r²SCAN+U gives Ti$_4$Ba$_3$O$_9$(100) (C2) (top layer Ba, then Ti, from the bulk band edges) an ionization potential of 2.34 eV. HSE06 predicts that a (100)-oriented surface of rhodonite (Mn$_4$CaSi$_5$O$_{15}$) (top layer MnO, then O, from the bulk band edges) has an ionization potential of 6.49 eV. HSE06 gives cubic rubidium nickel trifluoride(110) (top layer half a layer of F, then RbNiF, from the bulk band edges) an ionization potential of 8.91 eV. HSE06 predicts that a (01$\bar{1}$2)-oriented surface of CdS (cadmium(II) sulfide) (R3m) (top layer half a layer of Cd, then S and S, from the bulk band edges) has an ionization potential of 6.76 eV. In experiments on CdS (P63mc), the ionisation energy is 7.21 eV. r²SCAN predicts that the (001) surface of AgPdF6 (P-1) (ending in half a plane of Ag over 3 F, from the bulk band edges) has an ionization potential of 8.32 eV. HSE06 predicts that C$_{10}$H$_4$O$_4$Pb(101) (P$\bar{1}$) (top layer PbO, then PbH$_8$C$_{19}$O$_5$, from the bulk band edges) has an ionization potential of 6.70 eV. HSE06 gives Al$_4$CdP$_4$Se(11$\bar{2}$0) (R3m) (top layer Al4CdP4Se, then Al4CdP4Se, from the bulk band edges) an ionization potential of 6.02 eV. r²SCAN gives a (001)-oriented surface of Ca$_2$V$_2$O$_7$ (calcium pyrovanadate) (P$\bar{1}$) (top layer O, then O and O, from the bulk band edges) an ionization potential of 8.57 eV. HSE06 gives TeOF$_2$(10$\bar{1}$) (P2$_1$) (top layer F, then F, 2 Te and O, from the bulk band edges) an ionization potential of 8.67 eV. r²SCAN+U gives the (10-14) surface of CrWF6 (R-3) (ending in F over F and CrWF2, from the bulk band edges) an ionization potential of 6.59 eV. r²SCAN gives Bi$_6$TeO$_{12}$(11$\bar{2}$0) (R$\bar{3}$) (top layer Bi, then O and O, from the bulk band edges) an ionization potential of 5.16 eV. r²SCAN+rVV10 predicts that a (110)-oriented surface of SiSe$_2$ (silicon(IV) selenide) (P2$_1$/c) (top layer Se, then Se and SiSe$_2$, from the bulk band edges) has an ionization potential of 6.39 eV.